Simulation summary

Within B3LYP-D4/C-PCM, the transition state in the aqueous oxidation of the Ge-H bond of Ge(SiH3)3-H (a cluster model of SiGe) by H2SO5 (3 further explicit waters, etchant at 1 mol/L, its parts already together, one-step oxidation; at this point: Ge-O forms, H-O forms, Ge-H breaks, O-O breaks and 2 H transfers) is found to have a length of the Ge–H bond to the leaving group of 1.634 Å, an imaginary frequency (absolute value) of 787 cm-1, an interatomic distance r(Ge-O) for the developing bond of 3.024 Å and an angle of the bond being formed to the leaving-group bond of 10 degrees.

the gas-phase oxidative addition Ru(chd)(CO)2 + GeH4 → RuH(GeH3)(chd)(CO)2 (chd: 1,3-cyclohexadiene) was studied in ωB97X-D3(BJ) (remark: a species has a lower, rearranged form), where its distance in the product between the formerly bonded Ge and H atoms equals 2.06 Å, its residual Ge···H Mayer bond order in the product after cleavage of that bond equals 0.22, its new Ru–Ge bond length in the product equals 2.48 Å, its Mayer bond order of the product's new ruthenium–germanium bond equals 0.72, its new Ru–H bond length in the product equals 1.63 Å and its Mayer bond order of the product's new ruthenium–hydrogen bond equals 0.65.

the transition state in the aqueous cleavage of the Ge-H bond of GeH2(SiH3)-H (a cluster model of SiGe) by HF2⁻ with NH4⁺ (3 further explicit waters, etchant at 1 mol/L, its parts already together, direct path with no adduct; at this point: Ge-F forms, Ge-H breaks and H transfer) was studied in B3LYP-D4/C-PCM, where its length of the Ge–H bond to the leaving group equals 1.927 Å, its imaginary frequency (absolute value) equals 543 cm-1, its interatomic distance r(Ge-F) for the developing bond equals 1.985 Å and its angle of the bond being formed to the leaving-group bond equals 178 degrees.

Within ωB97X-D3(BJ), the vapor-phase ligand metathesis of GeH3CH3 with Al(CH3)3 giving GeH2(CH3)2 and AlH(CH3)2 is found to have a r(Ge–H) of the reacting bond in the first reactant of 1.54 Å, a Mayer's bond order for the reacting germanium-hydrogen bond in the first-listed reactant of 0.96, a Hirshfeld atomic charge on germanium in reactant 1 of 0.28 e, a length of the aluminum–carbon bond that reacts in the second reactant of 1.96 Å, a Mayer's bond order for the reacting aluminum-carbon bond in the second-listed reactant of 1.05 and a Hirshfeld charge on Al in the second reactant of 0.59 e.